Simulation summary

According to LDA, Fe3Co2 (P-3m1) (remark: doubtful: it includes the strain energy of another functional's geometry) has a heat of formation of 0.35 eV per atom. According to r2SCAN, AgAuIn₄ (P-6m2) has an a-axis lattice constant of 3.481 Å, a c-axis length of 13.10 Å, a theoretical density of 9.233 g cm⁻³ and an average nearest-neighbor distance of 2.870 Å. At the r2SCAN level, In₅N₂As₃ (R3m) shows a heat of formation of -0.06 eV per atom. According to rev-vdW-DF2, TiReS₄ (P-3m1) has an atomic volume of 18.4 Å³/atom. According to r2SCAN, Mn6Te5S (R32) (remark: not the ground state; doubtful: it relaxed to a cell whose proportions differ from the given one's by over 8%) has a near-Fermi-level density of states (DOS, window half-width ≈ 0.4 eV) of 0.215 states/eV per atom, a spin polarisation of the electronic states near the Fermi level of 6.33 % and a largest atomic spin magnetic moment of 4.365 μB. At the HSE12s level, K₃AuS₂ (R32) shows a calculated bandgap energy of 2.35 eV. At the vdW-DF3-opt1 level, CH₄P₂O (P-42₁m) (under 3 GPa) shows a conduction-band effective mass of 0.99 m_0. According to r²SCAN+D3(BJ), TaTi₂S₂Se₄ (Cm) (with the lattice vectors of TaSn₂S₂Se₄) has a near-Fermi-level density of states (DOS, window half-width ≈ 0.2 eV) of 0.458 states/eV per atom, a spin polarisation of the electronic states near the Fermi level of 97.42 % and a largest atomic spin magnetic moment of 0.421 μB. According to r2SCAN, BaMg₂La (Fm-3m) has an atomic volume of 36.1 Å³/atom. According to HSE06, Mg2BiSbO6 (R-3) has an atomic volume of 12.6 Å³/atom. According to PBEsol, AuAg2Te2 (C2/m) (-2.4% biaxial strain in the (010) plane) has a maximum first-shell bond length around gold of 2.943 Å and an out-of-plane strain ε⊥ for the (010) orientation of 1.471 %. At the MVS level, NaCaYF₆ (P3) shows a calculated bandgap energy of 8.88 eV. At the HSE06 level, Hf₂TaWNi₂Si₆ (Cm) (remark: doubtful: the average over energy may be far from the value at the Fermi level itself, and can even change the other way) shows a near-Fermi-level density of states (DOS, window half-width ≈ 0.4 eV) of 0.314 states/eV per atom. At the HSE06+D3(BJ) level, Nb₃VS₈ (P-6m2) shows a calculated bandgap energy of 0.00 eV. According to r2SCAN, MnNi₅ (P-62m) ((0001) in-plane biaxial strain of -2.25%, no out-of-plane cell relaxation) has a total magnetic moment per atom of 1.13 Bohr magnetons per atom. At the r2SCAN level, ordered Lu₂Sn₀.₅Si₀.₅S (I-4m2) shows a heat of formation of -1.43 eV per atom.